crystal  symmetry  system  theory  cell volume per atom [Å³/atom]
In0.25Sc0.75TaO4  P2/c  random alloy  r²SCAN  11.8
triclinic Ag6CoF12  P-1  -  r2SCAN+U  14.3